Simulation summary

formula	system	method	remark	result
Hf0.5Zr0.5O2:Sm (Pca2₁, 18.8% cation-site substitution, 4.69% of O sites vacant for charge balance)	no applied stress, one SQS realization with cell contents Hf13Zr13Sm6O61	r²SCAN+rVV10	the polar phase is strongly distorted; a more distorted form of the stress-free polar phase is lower	crystal volume per cation-sublattice site 35.02 Å3; mean polar shift of the anions from ideal fluorite positions 0.229 angstrom
polar orthorhombic (Pca21) HfO2 with Ga on 12.5% of the cation sites and Nb on 12.5% of the cation sites	stress-free, one quasi-random Hf24Ga4Nb4O64 cell	r²SCAN+rVV10	-	crystal volume per cation-sublattice site 32.67 Å3; mean polar shift of the anions from ideal fluorite positions 0.234 angstrom
polar orthorhombic (Pca21) Hf0.5Zr0.5O2 with La on 3.12% of the cation sites, Ga on 3.12% of the cation sites and compensating vacancies on 1.56% of the O sites	stress-free, one quasi-random Hf15Zr15LaGaO63 cell	r²SCAN+rVV10	-	crystal volume per cation-sublattice site 33.59 Å3; mean polar shift of the anions from ideal fluorite positions 0.278 angstrom
HfO2 in the polar orthorhombic Pca2_1 phase	coherent with the (101) plane of the polar phase at -1% biaxial strain, in its own most stable orientation	r²SCAN+rVV10	-	crystal volume per cation-sublattice site 32.72 Å3; average in-plane stress (positive = tensile, negative = compressive) -4.2 GPa